formula	system	method	remark	electronic energy of the sextet relative to the doublet [eV]
gaseous Mn(EtCp)2	name: bis(ethylcyclopentadienyl)manganese	PBE0-D3(BJ)//ωB97X-D3(BJ)	a ground state's spin is unsure	-0.19